DFT-r2SCAN gives AgGaSnSiP4 in I-4 a net magnetization of 0.00 μB per atom.